Calculated properties

RuO<sub>2</sub>(110)-supported Ag_3 cluster (bare support), minimum-energy surface-parallel geometry by DFT-PBEsol (remark: the slab's magnetism may be an artefact) -> shortest Ag-Ag distance in the cluster 2.63 Å, shortest distance to a surface O atom 2.19 Å, Bader net charge on the supported cluster (positive = electron-deficient) 0.84 e, total Hirshfeld spin moment of the cluster 0.0 μ_B, cluster adhesion energy referenced to the unrelaxed gas-phase cluster in its supported shape (positive means bound) 3.83 eV